Simulation summary

We ran HSE on Rb2Cs2TeSSe4 in Cm, #8 and found that its energy relative to the composition-weighted average of Rb4TeSSe4 and Cs4TeSSe4 in their Cm forms is 4.509 meV/atom.